Q: What does r²SCAN give for SrW4O12 (Im-3m)?
A: The net moment is 0.00 μB per atom.